HfTa2Te6 in C2/m, at 2 GPa by LDA → density of electronic states g(E) within roughly 0.2 eV on either side of the Fermi level 0.554 states/eV per atom
TiZrVTe6 in Cm, +1.6% biaxial strain in the (001) plane, other dimensions held by rVV10 → density of electronic states g(E) within roughly 0.2 eV on either side of the Fermi level 0.655 states/eV per atom, spin polarisation near the Fermi level 62.00 %, maximum local spin moment 1.619 μB, strain energy per atom 3.626 meV atom⁻¹, ⟨σ_∥⟩ (tension positive) 1.131 GPa
Ga2B2N3As in P3m1, P = 2 GPa by HSE → density of electronic states g(E) within roughly 0.2 eV on either side of the Fermi level 0.184 states/eV per atom
AuIn2 in I4/mcm by HSE12s → density of electronic states g(E) within roughly 0.2 eV on either side of the Fermi level 0.304 states/eV per atom
ScAg5As in P4/mmm by GGA-PBEsol → density of electronic states g(E) within roughly 0.2 eV on either side of the Fermi level 0.530 states/eV per atom
Fe2IrAl3 in P4/mmm by GGA-PBEsol → density of electronic states g(E) within roughly 0.2 eV on either side of the Fermi level 0.688 states/eV per atom, spin polarisation near the Fermi level -63.15 %, maximum local spin moment 0.614 μB
Ni8N in Fm-3m, no spin by GGA-PBEsol → density of electronic states g(E) within roughly 0.2 eV on either side of the Fermi level 1.578 states/eV per atom, total energy relative to the FM-initialised calculation 6.02 meV per Ni atom
SbOI3 in C2/m by TASK → density of electronic states g(E) within roughly 0.2 eV on either side of the Fermi level 0.329 states/eV per atom